First-principles data

crystal; functional; relative energy E_rel (reference: P3221 structure) [meV atom⁻¹]
rutile GeO2; PET-OMat-S (machine-learned potential); -0.05